DFT results

According to harmonic transition-state theory on rev-vdW-DF2, the reaction Sc(CH3CH(CH2)CH3)Cp2* → Sc(CH3C(CH2)CH3)Cp2* + H* on Al/Sc-terminated Al3Sc(111) (remark: this method missed its lab check on barriers; a pose with a barely broken bond is lower) has a log10 k_fwd (s⁻¹) at 200 °C of 9.2, a log10 k_fwd (s⁻¹) at 300 °C of 10.0 and a log10 k_fwd (s⁻¹) at 400 °C of 10.6. According to HISS, a nitrogen-on-silicon antisite defect (N_Si) in beta-Si3N4 (N↑ − N↓ equivalent to 1 μB at q = 0 and 0 μB at q = -1, higher-lying local minimum at q = 0) has a total mass-weighted distortion ΔQ (0/-1) of 1.00 amu^½ Å and a largest single-atom relaxation between charge states 0 and -1 of 0.11 Å.